Calculated properties

When Ca$_3$Ni$_7$Al$_2$ (R-3m) is calculated with DFT-r2SCAN, the electronic density of states at the Fermi level N(E$_F$) is 0.65 per eV per atom.

When CaCr$_4$S$_8$ (R-3m) is calculated with DFT-r2SCAN, the electronic density of states at the Fermi level N(E$_F$) is 0.45 per eV per atom.

When Ni2DySi2 (I4/mmm, #139) is calculated with DFT-r2SCAN, the electronic density of states at the Fermi level N(E$_F$) is 0.60 per eV per atom.

When ScMgAgIn (F-43m) is calculated with DFT-r2SCAN, the electronic density of states at the Fermi level N(E$_F$) is 0.35 per eV per atom.